Computed values

monoclinic Nd₅AsSe₅ (C2/m) | r2SCAN meta-GGA | elongation of the equilibrium shape: 1.02 | flatness of the equilibrium shape: 1.083 | share of the equilibrium shape on its main form of face: 35 % | mean surface energy of the equilibrium shape: 0.55 J/m² | formation energy of a 5 nm particle: -1.980 eV per atom | sphericity of the equilibrium shape: 0.82
BiCuSe (Pnma) | r2SCAN+rVV10 (remark: with most of the surface rearranged) | elongation of the equilibrium shape: 1.15 | flatness of the equilibrium shape: 1 | share of the equilibrium shape on its main form of face: 23 % | mean surface energy of the equilibrium shape: 0.46 J/m² | formation energy of a 5 nm particle: -0.017 eV per atom | sphericity of the equilibrium shape: 0.96
rhombohedral Y₆SbO₁₂ (R3̄) | r2SCAN meta-GGA | elongation of the equilibrium shape: 1.01 | flatness of the equilibrium shape: 1 | share of the equilibrium shape on its main form of face: 74 % | mean surface energy of the equilibrium shape: 0.96 J/m² | formation energy of a 5 nm particle: -3.268 eV per atom | sphericity of the equilibrium shape: 0.86
cubic La₁₂Ni₆Pb (Im3̄) | r2SCAN+rVV10 | elongation of the equilibrium shape: 1 | flatness of the equilibrium shape: 1 | mean surface energy of the equilibrium shape: 1.02 J/m² | formation energy of a 5 nm particle: -0.081 eV per atom | sphericity of the equilibrium shape: 0.98 | share of the equilibrium shape on {100}: 14.4 %
tetragonal DyRu₂Si₂ (I4/mmm) | r2SCAN meta-GGA | elongation of the equilibrium shape: 1 | flatness of the equilibrium shape: 1.482 | share of the equilibrium shape on its main form of face: 41 % | mean surface energy of the equilibrium shape: 2.01 J/m² | formation energy of a 5 nm particle: -0.714 eV per atom | sphericity of the equilibrium shape: 0.93
VCo2B4 (Immm) | r2SCAN meta-GGA | elongation of the equilibrium shape: 1.04 | flatness of the equilibrium shape: 1.013 | mean surface energy of the equilibrium shape: 2.67 J/m² | formation energy of a 5 nm particle: -0.342 eV per atom | sphericity of the equilibrium shape: 0.90
rhombohedral Y₃InO₆ (R3̄) | r2SCAN meta-GGA | elongation of the equilibrium shape: 1 | flatness of the equilibrium shape: 1.04 | share of the equilibrium shape on its main form of face: 33 % | mean surface energy of the equilibrium shape: 1.35 J/m² | formation energy of a 5 nm particle: -3.199 eV per atom | sphericity of the equilibrium shape: 0.92
orthorhombic calcium scandium oxide (CaSc₂O₄) (Pnma) | r2SCAN meta-GGA | elongation of the equilibrium shape: 1.06 | flatness of the equilibrium shape: 1.095 | share of the equilibrium shape on its main form of face: 35 % | mean surface energy of the equilibrium shape: 1.39 J/m² | formation energy of a 5 nm particle: -3.561 eV per atom | sphericity of the equilibrium shape: 0.93
orthorhombic SrNiGe (Pnma) | r2SCAN meta-GGA | elongation of the equilibrium shape: 1.58 | flatness of the equilibrium shape: 1.17 | share of the equilibrium shape on its main form of face: 32 % | mean surface energy of the equilibrium shape: 0.86 J/m² | formation energy of a 5 nm particle: -0.390 eV per atom | sphericity of the equilibrium shape: 0.90
Sc3InS (Pnma) | r2SCAN meta-GGA | elongation of the equilibrium shape: 1.16 | flatness of the equilibrium shape: 1.02 | share of the equilibrium shape on its main form of face: 37 % | mean surface energy of the equilibrium shape: 1.129 J/m² | formation energy of a 5 nm particle: -0.939 eV per atom | sphericity of the equilibrium shape: 0.93
orthorhombic SrEr₂O₄ (Pnma) | r2SCAN meta-GGA | elongation of the equilibrium shape: 1.057 | flatness of the equilibrium shape: 1.14 | share of the equilibrium shape on its main form of face: 26 % | mean surface energy of the equilibrium shape: 1.31 J/m² | formation energy of a 5 nm particle: -3.557 eV per atom | sphericity of the equilibrium shape: 0.94
SrRu2O8 (R-3) | r2SCAN meta-GGA | elongation of the equilibrium shape: 1 | flatness of the equilibrium shape: 1.21 | share of the equilibrium shape on its main form of face: 43 % | mean surface energy of the equilibrium shape: 0.21 J/m² | formation energy of a 5 nm particle: -1.255 eV per atom | sphericity of the equilibrium shape: 0.88
tetragonal NiGa₂ (I4/mmm) | r2SCAN meta-GGA (remark: with most of the surface rearranged) | elongation of the equilibrium shape: 1.09 | flatness of the equilibrium shape: 1 | share of the equilibrium shape on its main form of face: 39 % | mean surface energy of the equilibrium shape: 1.36 J/m² | formation energy of a 5 nm particle: -0.180 eV per atom | sphericity of the equilibrium shape: 0.96
hexagonal Ti₂PdN (P6₃/mmc) | r2SCAN meta-GGA | elongation of the equilibrium shape: 1.09 | flatness of the equilibrium shape: 1 | share of the equilibrium shape on its main form of face: 39.6 % | mean surface energy of the equilibrium shape: 1.93 J/m² | formation energy of a 5 nm particle: -1.047 eV per atom | sphericity of the equilibrium shape: 0.94
rhombohedral Mg₂Ti₅C₃ (R3̄m) | r2SCAN meta-GGA | elongation of the equilibrium shape: 1 | flatness of the equilibrium shape: 1.28 | share of the equilibrium shape on its main form of face: 29.1 % | mean surface energy of the equilibrium shape: 1.79 J/m² | formation energy of a 5 nm particle: -0.432 eV per atom | sphericity of the equilibrium shape: 0.91
CeNi(BO3)2 (R-3) | r2SCAN+U | elongation of the equilibrium shape: 1 | flatness of the equilibrium shape: 1.36 | share of the equilibrium shape on its main form of face: 75 % | mean surface energy of the equilibrium shape: 0.86 J/m² | formation energy of a 5 nm particle: -2.617 eV per atom
orthorhombic Ru₆Al₅Ge (Cmmm) | r2SCAN+rVV10 | elongation of the equilibrium shape: 1 | flatness of the equilibrium shape: 1.017 | mean surface energy of the equilibrium shape: 2.71 J/m² | formation energy of a 5 nm particle: -0.373 eV per atom | sphericity of the equilibrium shape: 0.95
K2S5 (P212121) | r2SCAN+rVV10 | elongation of the equilibrium shape: 1.04 | flatness of the equilibrium shape: 1.025 | share of the equilibrium shape on its main form of face: 27 % | mean surface energy of the equilibrium shape: 0.26 J/m² | formation energy of a 5 nm particle: -0.669 eV per atom | sphericity of the equilibrium shape: 0.91
hexagonal Sc₆NiTe₂ (P6̄2m) | r2SCAN+rVV10 | elongation of the equilibrium shape: 1.29 | flatness of the equilibrium shape: 1 | share of the equilibrium shape on its main form of face: 51 % | mean surface energy of the equilibrium shape: 1.15 J/m² | formation energy of a 5 nm particle: -0.562 eV per atom | sphericity of the equilibrium shape: 0.94
NiPdSi (P-62m) | r2SCAN meta-GGA | elongation of the equilibrium shape: 1 | flatness of the equilibrium shape: 1.02 | share of the equilibrium shape on its main form of face: 50.5 % | mean surface energy of the equilibrium shape: 1.80 J/m² | formation energy of a 5 nm particle: -0.432 eV per atom | sphericity of the equilibrium shape: 0.96
monoclinic KCu₃Te₂ (C2/m) | r2SCAN+rVV10 | elongation of the equilibrium shape: 1.15 | flatness of the equilibrium shape: 1.16 | share of the equilibrium shape on its main form of face: 27 % | mean surface energy of the equilibrium shape: 0.44 J/m² | formation energy of a 5 nm particle: -0.304 eV per atom | sphericity of the equilibrium shape: 0.93
tetragonal SrAg₆Si₂ (P4/mmm) | r2SCAN+rVV10 | elongation of the equilibrium shape: 1 | flatness of the equilibrium shape: 1.05 | share of the equilibrium shape on its main form of face: 41 % | mean surface energy of the equilibrium shape: 1.168 J/m² | formation energy of a 5 nm particle: 0.018 eV per atom | sphericity of the equilibrium shape: 0.96
AlB2-type scandium diboride | r2SCAN meta-GGA | elongation of the equilibrium shape: 1.02 | flatness of the equilibrium shape: 1 | mean surface energy of the equilibrium shape: 2.535 J/m² | formation energy of a 5 nm particle: -0.696 eV per atom | sphericity of the equilibrium shape: 0.92
triclinic CaGe₂O₅ | r2SCAN meta-GGA | elongation of the equilibrium shape: 1.152 | flatness of the equilibrium shape: 1.74 | share of the equilibrium shape on its main form of face: 34 % | mean surface energy of the equilibrium shape: 1.06 J/m² | formation energy of a 5 nm particle: -2.179 eV per atom | sphericity of the equilibrium shape: 0.86